At the r2SCAN+rVV10 level, one H2 molecule in SiO$_2$ in the amorphous state (single-cell bottleneck in a ring containing 7 silicon and 7 oxygen atoms, center-to-nearest-atom distance 2.27 Å in the pristine glass, closest approach 2.11 Å between H and O) (remark: not checked against measurements; a learned potential made the glass) shows a permeation energy barrier ΔE$_{perm}$ (top of the easiest pathway through the glass, with the free gas as zero) of 0.32 eV, a migration barrier from the lowest-energy site to the highest saddle point on the most favorable path through the glass of 0.46 eV and a ΔZPE (permeation barrier) of 0.11 eV.